DFT results

According to DD-RSH-CAM, Be on Si's site in β-Si3N4 (P63/m) has a distance between Be and its nearest neighbor N in the 0 charge state of 1.70 angstrom, an off-center displacement of Be (charge state 0) of 0.08 angstrom, a distance between Be and its nearest neighbor N in the -1 charge state of 1.72 angstrom, an off-center displacement of Be (charge state -1) of 0.09 angstrom, a distance between Be and its nearest neighbor N in the -2 charge state of 1.74 angstrom and an off-center displacement of Be (charge state -2) of 0.00 angstrom.
According to HSE, a Be atom occupying an Al lattice site (BeAl) in Al7ScN8 (Cm) (alloy with ordered site occupancy, 2a crystallographic site with 4 adjacent nitrogen atoms, 1.91 Å away on average) has a distance between Be and its nearest neighbor N in the +1 charge state of 1.76 angstrom, an off-center displacement of Be (charge state +1) of 0.35 angstrom, a distance between Be and its nearest neighbor N in the 0 charge state of 1.69 angstrom, an off-center displacement of Be (charge state 0) of 0.58 angstrom, a distance between Be and its nearest neighbor N in the -1 charge state of 1.79 angstrom and an off-center displacement of Be (charge state -1) of 0.03 angstrom.